PbSnGeTe₄, two-dimensional crystal
functional: r²SCAN
remark: doubtful
WF: 5.31 eV

PbGeCTe, two-dimensional crystal, +1% equibiaxial in-plane strain
functional: LDA
remark: doubtful
WF: 3.70 eV

Cu₂Sb₂Se₅, two-dimensional crystal, -1% equibiaxial in-plane strain
functional: vdW-DF-cx
WF: 4.97 eV

tantalum diselenide (TaSe₂), two-dimensional crystal, in-plane uniaxial ε = -1%, ⊥ shortest lattice translation
functional: GGA-PBEsol
WF: 5.42 eV